DFT results

Formula & Space group & System & Theory & Remark & Formation energy with the Fermi level at midgap [eV] \\
\hline
orthorhombic ordered W$_{0.5}$Mo$_{0.5}$S$_2$ & Amm2 & substitutional Nb on the Mo site, in the growth that favours it most & r2SCAN+rVV10 with HSE06 band edges & - & -0.39 \\
orthorhombic SrCa(CO$_3$)$_2$ & Pmc2$_1$ & vacancy on the O sublattice, site 2b at 0.5 0.15 0.88, in the growth that favours it most & r2SCAN with HSE06 band edges & - & 2.02 \\
alpha-BaZn2As2 & Pnma & As vacancy, site 4c at 0.35 0.25 0.04, in the growth that favours it most & r2SCAN with HSE06 band edges & further charges may be stable & 1.87 \\
triclinic Mg$_4$ZrN$_4$ & P$\bar{1}$ & Mg-on-Zr antisite, in the growth that favours it most & r2SCAN with HSE06 band edges & - & 2.16 \\
defect chalcopyrite HgAl2Se4 & I-4 & Hg vacancy, in the growth that favours it most & r2SCAN with HSE06 band edges & further charges may be stable & 1.32 \\
tetragonal SrMgSbF & P4/nmm & substitutional Li on the Mg site, in the growth that favours it most & r2SCAN with HSE06 band edges & - & -0.06 \\
tausonite (SrTiO$_3$) & - & substitutional Cu on the Sr site, in the growth that favours it most & r2SCAN with HSE06 band edges & The perfect crystal gains by a distortion that a defect or a carrier set off in another calculation, so it is probably unstable at 0 K, and these numbers are for the undistorted form & 1.30 \\
trigonal Ca$_3$Cu$_2$Zn$_2$As$_4$ & P$\bar{3}$m1 & substitutional Dy on the Ca site, site 1a at 0 0 0, in the growth that favours it most & r2SCAN with HSE06 band edges & - & 1.04 \\
orthorhombic CaAlO(BO$_3$) & Ccc2 & substitutional Mg on the Al site, in the growth that favours it most & r2SCAN with HSE06 band edges & further charges may be stable & 1.25 \\
beta-Si$_3$N$_4$ & - & N self-interstitial, in the growth that favours it most & r2SCAN with HSE06 band edges & - & 5.55 \\
CuHg2AlS4 & I-4 & Hg vacancy, site 2c at 0 0.5 0.25, in the growth that favours it most & r2SCAN with HSE06 band edges & - & 1.02 \\
tetragonal Na$_5$Nd$_4$Si$_4$O$_{16}$F & I$\bar{4}$ & F-on-O antisite, site 8g at 0.2 0.77 0.05, in the growth that favours it most & r2SCAN with HSE06 band edges & - & -0.05 \\
tetragonal Bi$_3$O$_2$S$_3$ & I4/mmm & substitutional N on the O site, in the growth that favours it most & r2SCAN+rVV10 with HSE06 band edges & further charges may be stable & 2.76 \\
Si2(CN2)N2 & Aea2 & Ge on C's site, in equilibrium with the phases into which the crystal would decompose & r2SCAN with HSE06 band edges & further charges may be stable & 3.64 \\
monoclinic ordered Hf$_{0.5}$Ti$_{0.5}$O$_2$ & P2/c & substitutional F on the O site, site 4g at 0.24 0.08 0.59, in the growth that favours it most & r2SCAN with HSE06 band edges & further charges may be stable & -1.12 \\
scheelite-type CaMoO$_4$ & I4$_1$/a & Ca-on-Mo antisite, in the growth that favours it most & r2SCAN with HSE06 band edges & - & 5.13 \\